Simulation summary

Compound; Space group; System; Functional; Remark; Binding energy (positive for attraction) [eV]
Rh; Fm-3m; F-O pair (F off-centre on a vacant Rh site and interstitial O), 108-site supercell, 2.81 Å apart, sharing no host neighbours, F beside 3 Rh, O beside 4 Rh; RPBE on rescaled r2SCAN geometries; "not checked against measurements; may include binding to the vacancy beside F; the interaction reaches far, so further shells and periodic images may matter"; 0.339